OsSe₂Br₁₂ (No. 12); r2SCAN+rVV10; Néel temperature 19 K; mean-field critical temperature 27 K; ΘCW 4.6 K; spin wave (SW) bandwidth WSW 11 meV
Sr₄Tc₃O₁₀ (No. 139); r²SCAN; shortest Tc–O distance 1.98 Å; shortest Sr–O distance 2.44 Å
Sr₄S₃ (No. 166); r2SCAN+rVV10; average volume of strontium atoms by Bader partitioning 22.9 Å3; average volume of sulfur atoms by Bader partitioning 36.1 Å3
HfCoSn (No. 216); r²SCAN; mean atomic volume 19.0 Å³/atom